| Formula | Symmetry | Case | Functional | Result |
|---|---|---|---|---|
| TeSe | #1 | evaluated at temperature T = 300 K | r2SCAN+rVV10 | κ_ph 1.6 W/m-K; isotopically pure lattice thermal conductivity 1.6 W/m-K; lattice contribution to the thermal conductivity with 100 nm grains 1.2 W/m-K; thermal diffusivity α (lattice only) 1.2 mm²/s; isochoric heat capacity per unit volume 1.34 MJ/(m³ K); heat-capacity-weighted anharmonic linewidth (% of frequency) 2.4 |
| zinc-blende ZnS | F-43m | - | r2SCAN meta-GGA | one-dimensional root-mean-square displacement of sulfur at 0 K 5.0 pm; one-dimensional root-mean-square displacement of sulfur at 300 K 9.5 pm; one-dimensional root-mean-square displacement of zinc at 0 K 4.8 pm; one-dimensional root-mean-square displacement of zinc at 300 K 10.8 pm |
| Na₂Cd(SO₄)₂·4H₂O | #14 | - | HSE06 hybrid DFT | ε_inf 2.25; index of refraction 1.50; birefringence δ 0.008; R (below E_g) 0.040; electronic polarisability 18.2 Å³ per formula unit |
| ordered ZnTe₀.₁₂₅Se₀.₈₇₅ | #216 | - | r2SCAN + spin-orbit coupling | 900 K thermoelectric power (TEP) without doping -543 μV/K |